DFT results

Within ωB97M-V//PBE0-D3(BJ), gaseous Cu(EtCp)2 is found to have a ground-spin-state multiplicity of 2.
gaseous Al(OiPr) (name: isopropoxoaluminium) was studied in ωB97M-V//ωB97X-D3(BJ), where its spin degeneracy of the electronic ground state equals 1.
gaseous Hf(NH3) (name: amminehafnium) was studied in ωB97M-V//ωB97X-D3(BJ), where its spin degeneracy of the electronic ground state equals 3.
Within ωB97M-V//ωB97X-D3(BJ), gaseous TaCl3(NEtMe)⁺ (cation of: trichloro(ethylmethylamido)tantalum) is found to have a spin degeneracy of the electronic ground state of 1.
Within ωB97M-V//ωB97X-D3(BJ), gaseous Ru(OMe)3⁻ (anion of: trimethoxoruthenium) (remark: a ground state's spin is unsure) is found to have a spin degeneracy of the electronic ground state of 3.
gaseous MoI2 was studied in ωB97M-V//PBE0-D3(BJ), where its ground-spin-state multiplicity equals 5.
gaseous FeCpEt(CO)⁺ (cation of: carbonyl(cyclopentadienyl)(ethyl)iron) was studied in ωB97M-V//ωB97X-D3(BJ), where its spin degeneracy of the electronic ground state equals 2.
Within ωB97M-V//ωB97X-D3(BJ), gaseous CoF2(OH)⁻ (anion of: difluoro(hydroxo)cobalt) is found to have a spin degeneracy of the electronic ground state of 4.